AM05 predicts that Sc₃SeTe₂ in No. 71 has an average DOS within approximately ±0.2 eV of the Fermi level of 0.643 states/eV per atom.